Calculated properties

DFT (PBEsol) run on zinc manganese selenide ZnMn₂Se₄ (Fd-3m, #227), +0.5% axial strain in the [001] direction finished: mass per unit volume = 5.700 g/cm3, average nearest-neighbor distance ⟨dNN⟩ = 2.455 Å, shortest bond length from Mn to its first coordination sphere = 2.522 Å, maximum first-shell Mn–neighbour separation r_max = 2.529 Å, average Poisson strain = -0.183 %